DFT results

BaUO4 (space group Pbcm), Sr substituting for Ba, 1 in 4 by PBEsol => substitution energy 0.10 eV
monoclinic Sr2CaWO6, S_O center (site 1 of 3), 1 in every 24 substituted by PBEsol (remark: doubtful: the cell isn't fully relaxed) => substitution energy 3.62 eV
PbS (space group #194), In_Pb center, 1 in every 18 substituted by r2SCAN => substitution energy 0.54 eV
LiFePO4 (space group Cmcm), Ga substituting for Fe, 1 in 4 by HSE06 => substitution energy 2.91 eV
Pd3Cu3In2 (space group #47), Ag_Pd center (site 2 of 3), 1 in every 12 substituted by PBEsol => substitution energy 1.12 eV
Hf5Mo5Ge6 (space group #150), Al_Ge center (next to 2 Ge, 5 Hf and 4 Mo), 1 in every 12 substituted by PET-OMAD-S (machine-learned potential) => substitution energy 0.71 eV
TiCu2Al (space group #225), Hf_Ti center, 1 in every 8 substituted by r²SCAN+SOC => substitution energy 0.00 eV
Ca2CdBi2 (space group Cmc21), In substituting for Cd, 1 in 6 by r²SCAN+SOC (remark: doubtful: it includes the strain energy of another functional's geometry) => substitution energy 0.68 eV
SrCl4 (space group #2), Te_Cl center (site 3 of 4), 1 in every 24 substituted by AM05 (remark: doubtful: it includes the strain energy of another functional's geometry) => substitution energy 0.64 eV
TaSe2, Sb substituting for Ta in a sheet, 1 in 12 by PBEsol => substitution energy 2.77 eV
Cd3Zn3S4Te2 (space group #156), Sb_Te center (site 2 of 2), 1 in every 8 substituted by HSE06 (remark: doubtful: it includes the strain energy of another functional's geometry) => substitution energy 1.78 eV
Y3NiAlS7 (space group #173), As_S center (site 3 of 3), 1 in every 14 substituted by r2SCAN => substitution energy 2.14 eV
Hf2PdSi2 (space group #12), As_Si center (next to 5 Hf, 3 Pd and 1 Si), 1 in every 12 substituted by r2SCAN => substitution energy 0.51 eV
CuHfNS (space group R-3m), I substituting for S, 1 in 8 by HSE06 (remark: doubtful: it includes the strain energy of another functional's geometry) => substitution energy 2.53 eV
Rh2PdAl3 (space group P4/mmm), Au substituting for Pd, 1 in 4 by HSE06 (remark: doubtful: it includes the strain energy of another functional's geometry) => substitution energy 1.41 eV
Zr2Ir3PtSi4 (space group C222), Ti substituting for Zr, 1 in 6 by PBEsol => substitution energy 1.23 eV
Ti3Pd5 (space group #123), In_Ti center (next to 10 Pd and 4 Ti), 1 in every 12 substituted by HSE06 => substitution energy 0.75 eV
Cu2CdSiS2Te2 (space group #42), Sb_Te center, 1 in every 8 substituted by HSE06 => substitution energy 1.32 eV
ordered In0.125Ga0.875Te0.125Se0.875 (space group #156), Sb_Se center (site 3 of 7), 1 in every 21 substituted by MACE-MPA-0+D3(BJ) (machine-learned potential) => substitution energy 1.46 eV
V3B2 (space group #127), Au_V center (12-fold site), 1 in every 18 substituted by r2SCAN => substitution energy 2.25 eV
In4Ga3As7 (space group #8), Hg_In center (site 3 of 4), 1 in every 12 substituted by r²SCAN+rVV10 (remark: doubtful: it includes the strain energy of another functional's geometry) => substitution energy 1.39 eV
Ta5Si3 (space group #69), Pb_Ta center (11-fold site), 1 in every 20 substituted by PET-OMat-S (machine-learned potential) => substitution energy 4.29 eV
TiAg2Cu3Al4 (space group Cm), Cd substituting for Ag (13-fold site), 1 in 6 by r2SCAN => substitution energy 0.37 eV
ZrFe2 (space group I41/amd), Sc substituting for Zr, under -1.5% of biaxial strain in the (001) plane, 1 in 8 by PET-OMat-S (machine-learned potential) => substitution energy -0.05 eV
SrHfPt (space group #129), Zr_Hf center, 1 in every 8 substituted by PBEsol => substitution energy 0.03 eV
Au7AgIn6Sn2 (space group Pmm2), Bi substituting for Sn (next to 2 Ag and 5 Au), 1 in 4 by GAM (remark: doubtful: it includes the strain energy of another functional's geometry) => substitution energy -0.07 eV
Co2Al5 (space group #194), Ag_Co center (12-fold site), 1 in every 8 substituted by OFR2 (remark: doubtful: it includes the strain energy of another functional's geometry) => substitution energy 2.10 eV
PtIn2 (space group Fm-3m), Mo substituting for Pt, 1 in 8 by r2SCAN (remark: doubtful) => substitution energy 3.63 eV
H6AlO4I (space group #15), S_I center, 1 in every 4 substituted by PET-OMat-S (machine-learned potential) => substitution energy 2.16 eV
Hf3Zr3RhSb2 (space group #157), Ta_Hf center, 1 in every 9 substituted by SCAN+rVV10 (remark: doubtful: it includes the strain energy of another functional's geometry) => substitution energy 0.71 eV
ordered BaMg1.5Zn0.5 (space group #166), Cd_Mg center, 1 in every 12 substituted by MACE-MPA-0 (machine-learned potential) => substitution energy -0.43 eV
rutile PbO2, Cl_O center, 1 in every 16 substituted by r2SCAN => substitution energy 0.70 eV